Calculated properties

| Crystal | Space group | Case | Functional | VBM depth below vacuum [eV] |
|---|---|---|---|---|
| AlB2N3 | Cc | (010) surface, 12.1 Å film | r2SCAN | 5.49 |